[DFT (PBEsol)] Yb6LuScO2 (space group Fm-3m) (remark: without LO-TO splitting): highest-frequency Γ mode without LO–TO splitting = 238 cm⁻¹